Calculated properties

Q: What does r2SCAN meta-GGA give for the point defect Sb_i in ditantalum carbide (P-3m1, no. 164) (remark: not checked against measurements; it pushes an atom of C off its site)?
A: The dissolution energy of Sb, referenced to bulk Sb is 8.80 eV.

Q: What does r2SCAN meta-GGA give for the point defect S_As in aluminium arsenide (defect charge of +1) (remark: such values missed their lab check, which had only other elements; one k-point can split like atoms by about 0.3 eV)?
A: The initial-state Al 2p BE shift vs. the perfect crystal (avg. of 4 atoms, 2.5 Å from defect center) is 0.85 eV.

Q: What does r²SCAN+rVV10//rev-vdW-DF2 give for SiH2I2(ads) → SiHI2(ads) + H(ads) on Mo3Si(110) (Si termination, Br precoverage 7.4 nm⁻²) (A = 1.35 nm²) (remark: the same calculation in rev-vdW-DF2 missed its lab check on clean surfaces' barriers; the layer rearranges into a higher form than its reference, and a lower one may exist; an adsorbed state may be short-lived; only an estimate, as no saddle converged)?
A: The reverse barrier referenced to the products adsorbed separately is 0.19 eV.

Q: What does HSE06 hybrid DFT give for Al adatom on free-standing monolayer SnO (remark: the same atoms are lower as another defect; such values missed their lab check)?
A: The trap level Et − Ev (+1/0) is 1.23 eV, the trap depth Ec − Et (+1/0) is 2.76 eV, the Fermi-level position of the +1/0 charge-state transition, with the vacuum level as zero is -4.87 eV, the trap level Et − Ev (0/−1) is 2.81 eV, the trap depth Ec − Et (0/−1) is 1.18 eV and the Fermi-level position of the 0/-1 charge-state transition, with the vacuum level as zero is -3.28 eV.

Task: estimate the LAK on r²SCAN geometries result for an O atom (bonded to 3 In; 3.80 Å from the defect) at an O vacancy (charge +2; the missing O was bonded to 3 In; nearest metals In at 2.3 Å, In at 2.4 Å, In at 3.3 Å, In at 3.4 Å and In at 4.0 Å) in amorphous In2O3 (remark: such values missed their lab check; a learned potential made the glass; includes a lasting rearrangement of the glass).
Answer: nuclear quadrupole coupling constant C_Q of ¹⁷O 3.49 MHz

Task: estimate the r2SCAN meta-GGA result for As on Ga's site near the interface of HfO2 on GaAs(110) (1.1 Å into the GaAs from interface 2, the lower (110) face of GaAs against HfO2, at a site bonded to 3 As + 1 O, Fermi level at the VBM of GaAs, against grey As and α-Ga) (remark: one site in one model; includes a wider rearrangement of the stack; not converged with the cell's size; not checked against measurements).
Answer: E_f (q = -1) 2.94 eV

Q: What does rev-vdW-DF2//r²SCAN+rVV10 give for the etch step H2O2(g) → H2O (near the surface, with no covalent bond to it) + O (on the site's own Si and its neighbour H), with the surface's Si-H (the named bond) parted (the first reaction of H2O2 near the Si-H end group's bond of (*Si)(*SiH)2SiH) on Si(110), with one H on each top Si atom (1.25 nm² cell) (remark: r2SCAN+rVV10 missed its lab check on barriers; another bond may react more easily)?
A: The energy barrier from the adsorbed reactants to the transition state is 0.64 eV, the ΔE‡ measured from the separated reactants is 0.43 eV, the energy barrier for the reverse reaction is 4.67 eV and the overall activation energy (maximum energy increase from any state to any subsequent state) is 0.64 eV.

Task: estimate the HSE06 on r²SCAN geometries result for a Zn atom (neighbours O at 1.87, 1.93 and 1.96 Å; nearest metal Zn at 2.72 Å; 2.69 Å from the defect) at an O vacancy (charge +2; the missing O was bonded to 4 Zn; nearest metals Zn at 2.1 Å, Zn at 2.6 Å, Zn at 2.7 Å, Zn at 2.8 Å and Zn at 3.4 Å) in gallium zinc oxide (amorphous, 1 Ga per 5 Zn) (remark: such values missed their lab check; a learned potential made the glass).
Answer: C_Q(⁶⁷Zn) 50.4 MHz and quadrupole asymmetry parameter η 0.57

Q: What does r²SCAN+rVV10 give for the band of the wag of NH2 bonded to two Si (one mode per cell) at the reacting site after the step N-MoF5* + NH3 → N-MoF4(NH2)* + HF (earlier: MoF6 binds at N-H and loses F as HF; one surface proton had also moved) on β-Si3N4(0001) (NH2: 6.0 nm⁻², NH: 6.0 nm⁻²) (simulation cell of 1.5 nm²) (remark: not checked against measurements; the product may have lower forms)?
A: The IR intensity per cell from the dynamic dipole normal to the surface is 17 km/mol.

Task: estimate the PBEsol + spin-orbit coupling + Landauer transport result for P at the Σ3 (112)[1-10] symmetric tilt grain boundary (coherent twin) in bcc W (substituting for W, 8.13 solute atoms per nm²) (remark: the same calculation in r2SCAN missed its lab check on pure metals' clean boundaries; the solute changed the boundary's structure; may not be converged).
Answer: ΔγGB (specific resistance change from the clean GB) 0.81 fΩ m², areal resistance 2.00 fΩ m², average reflection probability R 61.0 % and area-normalized Landauer conductance 0.3048 ×10¹⁵ S/m²

Task: estimate the r²SCAN+rVV10 result for the etch step *MoI + *I → MoI2(g) (the Mo is an adatom, and takes I from the terrace) on Mo(110) with 0.9×10¹⁴ cm⁻² I adsorbed on the terrace (cell area 1.12 nm²) (remark: not checked against measurements; a higher saddle may lie on the way; the open-shell product is less sure).
Answer: overall activation energy with desorption included, taken as the largest climb from any state to a later one 6.81 eV

Q: What does ωB97M-V/C-PCM//B3LYP-D4 give for the aqueous cleavage of the Si-O bond of SiF3-OAl(OH)3⁻ (a cluster model of a silicate of Al) by acid hydrolysis with H3O⁺ (3 additional explicit H₂O, etchant at 1 mol L⁻¹, associative reaction path) (remark: this method missed its lab check; the change with temperature is unreliable; the metal has fewer neighbors than in many solids, so may react far more easily than its film; the metal may hold too few waters; forms with a further bridge, which can be much lower, were left out)?
A: The base-10 logarithm of the per-bond Eyring rate in s⁻¹ at 80 °C and an etchant concentration of 1 mol L⁻¹ is 5.1 and the base-10 logarithm of the per-bond Eyring rate in s⁻¹ at 160 °C and an etchant concentration of 1 mol L⁻¹ is 6.4.

Task: estimate the HSE06 hybrid DFT result for the point defect Cd_Si in α-quartz silicon(IV) oxide (P3221, no. 154) (charge +2, spin 2, about C2 symmetry, nucleus: O with 1 Si at 1.68 Å and 1 Cd at 2.13 Å, with the most spin, mean of 4 alike) (remark: a lower, rearranged state exists; the ground state is unsure).
Answer: smallest-magnitude principal value of the ¹⁷O hyperfine tensor 19.4 MHz, intermediate-magnitude principal value of the ¹⁷O hyperfine tensor 21.0 MHz, ¹⁷O A-tensor eigenvalue of largest magnitude -76.1 MHz and core correction A1c to the ¹⁷O Fermi-contact hyperfine coupling 27.4 MHz

Task: estimate the BEEF-vdW on rev-vdW-DF2 geometries result for an ordered monolayer of the phosphonic acid C7H9O3P (R-PO(OH)2 → RPO3H* + ½ H2, R = benzyl) on bare (0001)-oriented ruthenium surface (remark: not checked against measurements; a small difference, which magnifies errors).
Answer: incremental reaction energy per added molecule (3.17 → 3.97 nm⁻², negative if exothermic) -1.4 eV and incremental reaction energy per added molecule (3.97 → 4.54 nm⁻², negative if exothermic) 1.0 eV

Q: What does r²SCAN on r²SCAN+rVV10 geometries give for a free-standing (001) slab of polar orthorhombic (Pca21) ZrO2 with 6 cation layers (c-axis polarization, (1×2) surface cell, passivated with 2 OH⁻ at the positive polar face and 2 H⁺ at the negative polar face, 1 Ce on Zr sites in a 53 Å² cell, dopants mid-film) (remark: not checked against measurements)?
A: The doping energy per Ce atom, fluorite CeO2 source and m-ZrO2 sink is 0.378 eV per Ce.

Q: What does ωB97X-D3(BJ) give for the transition state of the gas-phase abstraction Rh(Me-amd)(CO)2 + CH3 → Rh(CH3NC(CH2)NCH3)(CO)2 + CH4 (doublet path; Me-amd: N,N'-dimethylacetamidinate)?
A: The length of the breaking C–H bond is 1.30 Å, the breaking-bond C-H MBO is 0.54, the C···H separation in the nascent bond is 1.39 Å and the MBO(C···H) for the bond being formed is 0.50.

Task: estimate the HSE06 on r²SCAN geometries result for an In atom (with a share of the trapped electrons; neighbours O at 2.10, 2.12, 2.17 and 2.63 Å; nearest metal In at 2.95 Å; 3.96 Å from the defect) at interstitial H (charge -1; as a hydroxyl; nearest metals In at 2.5 Å, In at 2.7 Å, In at 2.8 Å, In at 3.2 Å and In at 3.3 Å) in In-Ga-Zn oxide (amorphous, 4:1:1 metal atomic ratio) (remark: such values missed their lab check, which had only other elements; a learned potential made the glass; metals trap two of the electrons, and in HSE06 such forms are almost never as stable as charge +1; includes a lasting rearrangement of the glass).
Answer: ¹¹⁵In NMR quadrupolar coupling parameter C_Q 192 MHz and quadrupole asymmetry parameter η 0.26

Q: What does r2SCAN meta-GGA give for dissolved Ir in Ni2Al3 (P-3m1) (rich limits set by the pure elements or spontaneous vacancies, ignoring other compounds) (remark: this method missed its lab check)?
A: The equilibrium activation energy for diffusion by the Ni vacancy mechanism, relative to its most stable site (Ni-rich limit) is 5.19 eV and the activation energy for Ni-vacancy-mediated diffusion at equilibrium under Al-rich conditions, referenced to the most stable site is 3.59 eV.

Task: estimate the HSE06 on r²SCAN geometries result for a Ga atom (bonded to 5 O; 2.98 Å from the defect) at an O vacancy (charge 0; the missing O was bonded to 3 Ga; nearest metals Ga at 1.4 Å, Ga at 1.8 Å, Ga at 2.2 Å, Ga at 2.8 Å and Ga at 3.0 Å) in amorphous Ga2O3 (remark: such values missed their lab check; a learned potential made the glass).
Answer: ⁷¹Ga QCC (C_Q) 14.7 MHz

Q: What does RPBE on r²SCAN+rVV10 geometries give for a single Ta adatom on free-standing pristine monolayer 1H-WSe2 under 2% biaxial tensile strain (remark: not checked against measurements; the top is a crossing of two electronic states; assumes that the spin changes freely)?
A: The barrier to cross the sheet from its most stable binding site is 2.42 eV.

Q: What does r2SCAN meta-GGA give for the C_O–H_i complex in α-aluminum(III) oxide (R-3c, no. 167) (net magnetization 0 μB (q = +3), 1 μB (q = +2), metastable geometry for q = +2) (remark: it has rearranged away from the named sites; one charge is never the lowest (negative U); one vibration describes it poorly; other motions may carry the capture; the carrier moves to other atoms on the way, and a lower barrier may exist; such barriers missed their lab check, and real ones can be far lower)?
A: The non-radiative electron-capture barrier by Marcus theory, starting from charge state +3 is 0.30 eV.

Task: estimate the TASK on r²SCAN geometries result for Zn-doped Ge (Fd-3m, 3.12 at.% substitutional Zn, 1.4×10²¹ cm⁻³) (periodic neutral impurities, r2SCAN lattice of the undoped host, spin-orbit coupling neglected, conduction band minimum taken at the L point) (remark: not checked against measurements).
Answer: Fermi level penetration into the valence band (rigid bands of the pure host, same hole density) 0.796 eV and rigid-band DOS at EF of the host at the same p-type carrier concentration 6.4e+21 per eV per cm³

Task: estimate the transition-state theory on HSE06-D3(BJ)//r²SCAN+rVV10 result for the reaction H(g) + SiH2Cl* → SiH2* + HCl(g) (abstraction by a radical) at a surface C atom on diamond (110) (H-terminated apart from the reacting site) (with an H-terminated C neighbour, 1.07 nm² supercell) (remark: r2SCAN+rVV10 missed its lab check on barriers).
Answer: lg(r/s⁻¹) per free surface site, gas → TS, 1 Torr, 700 °C 3.2, lg(r/s⁻¹) per free surface site, gas → TS, 1 Torr, 900 °C 3.6 and lg(r/s⁻¹) per free surface site, gas → TS, 1 Torr, 1100 °C 3.9

Q: What does r2SCAN meta-GGA give for copper monoiodide (F-43m, no. 216) ([110] tensile deformation with full transverse and shear relaxation) (remark: past the first instability in r2SCAN)?
A: The Cu-I bond length (most elongated bond of this type) under a tensile strain of 17.5% is 2.774 Å, the Cu-I bond length (most elongated bond of this type) under a tensile strain of 20% is 2.811 Å, the Cu-I bond length (most elongated bond of this type) under a tensile strain of 22.5% is 2.847 Å and the Cu-I bond length (most elongated bond of this type) under a tensile strain of 25% is 2.885 Å.